Ta-site W impurity at the mixed dislocation (b = 1/2⟨111⟩, character angle 71°) in Ta (Im3̄m) (dislocation with b = 1/2⟨111⟩ lying along ⟨111⟩ in the (110) slip plane, defect–image distance 8.5 Å along the line) was studied in PBEsol, where its shortest bond length of W at the dislocation core equals 2.68 Å, its Löwdin atomic charge of W at the dislocation core equals 0.12 e, its distance from the dislocation core center to the most stable site equals 3.0 Å and its excess Voronoi volume of the lowest-energy site, evaluated in the undecorated dislocation core equals -4.0 %.